Calculated properties

Cd3Zn3S2Te4 in P3m1 was studied in HSE06, where its formation enthalpy equals -0.62 eV/atom.
Within HSE06, InGaSb2P4 in Amm2 is found to have an atomic volume of 21.5 A^3/atom.
Within HSE06, the La-Zr-Co-Ir compound LaZr<sub>2</sub>CoIr in Cmcm, No. 63 is found to have a formation enthalpy of -0.40 eV/atom.
In<sub>3</sub>Ga<sub>4</sub>P<sub>7</sub> (indium gallium phosphide) in R3m, No. 160 was studied in PET-OMat-S+D3(BJ) (machine-learned potential) (remark: without LO-TO splitting), where its highest optical phonon frequency at Γ equals 377 1/cm.